{"compound": "monoclinic ZrO2", "system": "F_{O}-Y_{Zr} pair, charge -1, spin 1/2, on the O site with 3 Zr at a mean 2.09 Å, about C1 symmetry, nucleus: Zr with 7 O at 2.05 to 2.30 Å, 3.31 Å from the atom with the most spin", "method": "r2SCAN on HSE06 geometries", "remark": "not checked against measurements", "quadrupole interaction constant eQV_zz/h for zirconium-91 [MHz]": -21.4}
{"compound": "HfZrO4", "space_group": "Pc", "system": "Ga on Hf's site next to N on O's site, polar orthorhombic phase, Hf and Zr in alternate (001) planes, charge +1, spin 1/2, on the O site with 2 Hf and 1 Zr at a mean 2.11 Å, about C1 symmetry, nucleus: Zr with 7 O at 2.04 to 2.31 Å, 3.08 Å from the atom with the most spin", "method": "r2SCAN on HSE06 geometries", "quadrupole interaction constant eQV_zz/h for zirconium-91 [MHz]": -41.9, "N↑ − N↓ in the atom's Voronoi cell [electrons]": 0.011}